First-principles data

crystal & space group & case & theory & remark & result \\
\hline
CdZnSeS & P3m1 & (10-12) surface, ending in half a plane of S over Cd, from the bulk band edges & r2SCAN & - & ionisation energy 6.8 eV \\
alpha-cristobalite silicon dioxide & - & (1 0 0) facet, O-terminated, with Si beneath & r2SCAN & - & position of filled surface states above the valence band edge 2.37 eV; energy separation of unfilled surface states below the conduction-band bottom 0.75 eV; directionally averaged tensile surface stress 0.0 N/m \\
monoclinic zirconium dioxide & - & nearest-neighbor Ca$_{\mathrm{Zr}}$–Cl$_{\mathrm{O}}$ pair & HSE06 & the host may rearrange around Ca_Zr–Cl_O(+3); Ca_Zr–Cl_O(+3) may not be converged; the host may rearrange around Ca_Zr(0); the host may rearrange around Cl_O(+3) & binding energy of the complex for Fermi level at the host's own trapped hole's level (energy cost of separating the pair) 0.87 eV \\
orthorhombic lanthanum lutetium oxide & - & vanadium substituting for Lu & r²SCAN with HSE06 band edges & - & E(+/2+) - E$_{VBM}$ 2.20 eV; E$_{CBM}$ - E(+/2+) 4.17 eV; E(0/+) - E$_{VBM}$ 2.83 eV; E$_{CBM}$ - E(0/+) 3.54 eV; E(-/0) - E$_{VBM}$ 3.87 eV; E$_{CBM}$ - E(-/0) 2.50 eV \\
B1 lead(II) sulfide & - & S$_{\mathrm{Pb}}$, growth conditions giving the lowest defect formation energy & r²SCAN+rVV10 with HSE06 band edges & further charges may be stable & formation energy with the Fermi level at midgap 1.36 eV \\
zirconium tungsten molybdate & P3m1, No. 156 & - & r²SCAN+rVV10 & - & layer thickness between outermost atomic planes 6.93 angstrom; relaxation strain of the exfoliated layer -0.5 %; d$_{interlayer}$ (bulk) 5.48 angstrom; distance of closest approach between atoms of different layers 3.10 angstrom \\
orthorhombic TiY$_2$O$_5$ & - & Ti$_{\mathrm{Y}}$, direct coordinates 0.14 0.25 0.56, Wyckoff symbol 4c & r²SCAN with HSE06 band edges & - & spectral width of the emission at T = 300 K (h⁺ capture, initial q = 0) 0.67 eV \\
Pd$_3$S & Cmcm, No. 63 & isolated In solute atom & r2SCAN & it replaces Pd & solution energy at the solubility limit 1.45 eV; ΔV 6.0 Å³ per solute atom \\
C$_{10}$H$_{12}$Cl$_2$CuN$_4$O$_2$ & P-1, No. 2 & V$_{\mathrm{Cl}}^{0}$, 2i site at (0.45, 0.05, 0.3), Cl-rich conditions & r²SCAN+rVV10 & - & unrelaxed defect formation energy 2.32 eV; change in total magnetic moment 1 μB \\
Cu2CdGeSe4 & Pmn21 & N on Se's site, site 2a at 0 0.7 0.36, in the growth that favours it most & r²SCAN with HSE06 band edges & - & E$_f$(q = 0, E$_F$ = E$_{VBM}$) 3.10 eV; E$_f$(q = -1, E$_F$ = E$_{VBM}$) 3.15 eV \\
NaPO3 & P-1 & F on O's site, site 2i at 0.13 0.73 0.51 & DD-RSH-CAM & - & E(-/+) - E$_{VBM}$ 6.94 eV; E$_{CBM}$ - E(-/+) 3.49 eV \\
Ba$_x$Sr$_{1-x}$S$_3$ (x = 0.5) & P-42$_1$m, No. 113 & substitutionally disordered alloy & HSE06 & - & calculated band gap in the presence of spin-orbit coupling 2.50 eV; calculated band gap bowing parameter 0.01 eV \\